Calculated properties

Q: What does DFT (r2SCAN) give for Mg1 O3 V1 [Pnma]?
A: The shear modulus is 56 GPa and the E-modulus is 144 GPa.

Task: estimate the DFT (PBEsol) result for ZrAgZn [P63/mmc].
Answer: formation enthalpy -0.23 eV atom⁻¹

Task: estimate the r²SCAN+rVV10 result for LiPbF3 [R-3c].
Answer: magnetic moment per atom 0.00 μB/atom

Task: estimate the r²SCANh result for Be3 Ge2 Li4 O9 [P6<sub>3</sub>cm].
Answer: volume per atom 7.8 Å³/atom

Q: What does r²SCAN+U give for Co1 F6 Tl1 [P-1]?
A: The highest magnetic moment on any atom is 3.13 μB, the magnetization is 0.00 T and the min(E<sub>non</sub>-FM) − E<sub>FM</sub> is -7 meV per magnetic atom.

Task: estimate the hybrid DFT (HSE06) result for Pb3GeTe4 [R-3m].
Answer: computed band gap E<sub>g</sub> 1.03 eV

Q: What does DFT (r2SCAN) give for BiB2O3F3 [P1]?
A: The formation enthalpy is -2.55 eV atom⁻¹.

Q: What does hybrid DFT (HSE06) give for Au1 La1 Sn1 [F-43m]?
A: The computed smallest direct band-gap energy E<sub>g</sub>,dir is 0.86 eV.